harmonic transition-state theory on optB88-vdW//rev-vdW-DF2 gives the reaction Ru(EtCp)2* → Ru(cyclo[C(CH2CH3)CCHCHCH])(EtCp)* + H* on Ru(10-15) precovered with 1.2 (EtCp) per nm² (1.69 nm² cell) (remark: the same calculation in rev-vdW-DF2 missed its lab check on clean surfaces' barriers; an adsorbate's ring lies on the surface, and has nearly left its metal; an adsorbed state may be short-lived; may be too fast, as any rise to the separated fragments isn't counted) a log10 of the forward rate coefficient in s⁻¹ at 200 °C of 7.9, a log10 of the forward rate coefficient in s⁻¹ at 300 °C of 8.7 and a log10 of the forward rate coefficient in s⁻¹ at 400 °C of 9.3. optB86b-vdW on r2SCAN geometries predicts that Mn at the Ta position in tetragonal tantalum nitride (Ta₄N₃) in I4/mmm (ordered-vacancy NaCl-type structure, most stable of the symmetry-inequivalent sites) (remark: not checked against measurements) has a heat of solution of manganese (references: bulk Mn and bulk Ta) of 1.31 eV. rev-vdW-DF2 gives an ordered monolayer of the thiol C12H23F3S (R-SH → RS* + ½ H2, R = 12,12,12-trifluorododecyl) on bare (100)-oriented TiN surface (coverage 4.48 molecules nm⁻², 2 per surface cell) (remark: this kind of calculation missed its lab check; such tilts were far too large) an average angle between the molecular tails and the surface normal of 40 degrees. rev-vdW-DF2 predicts that adsorbed SiF₂N(CH₃)₂ splitting into adsorbed N(CH₃)₂ and SiF₂ on tetragonal MoSi₂(110) with Mo/Si termination has a transition-state N–Si bond length for the bond being broken of 2.71 Å, a magnitude of the imaginary frequency at the transition state in the rigid-slab approximation of 275 cm-1, a transition-state net Bader charge of the adsorbate of -0.52 e and a ZPVE correction to the forward barrier height of -0.05 eV.